DFT results

Calculations on TiVO4 [Pmc21] with PBE (remark: doubtful: it includes the strain energy of another functional's geometry) yield a formation energy of -2.67 eV per atom.
With revPBE+D3(BJ), we obtain for In4Sb3As [P-43m] (remark: doubtful: it includes the strain energy of another functional's geometry) a formation energy of -0.02 eV per atom.
Calculations on MgZnNBr [R3m] with PBE+D3(BJ) yield a formation energy of -0.69 eV per atom.
Calculations on Hf5P5O2 [C2/m] with r²SCAN (remark: doubtful: it includes the strain energy of another functional's geometry) yield a formation energy of -1.71 eV per atom.
With SevenNet-l3i5 (machine-learned potential), we obtain for ZrSnSe4 [P-3m1] (remark: doubtful: it includes the strain energy of another functional's geometry) a formation energy of -0.81 eV per atom.
With PBE+D3(BJ), we obtain for MoW3S8 [Pmm2] a formation energy of -0.96 eV per atom.
Calculations on MoReS4 [P-6m2] with PBE (remark: doubtful: it includes the strain energy of another functional's geometry) yield a formation energy of -0.62 eV per atom.
Calculations on matlockite-type BaFCl with PBEsol yield a formation energy of -3.31 eV per atom.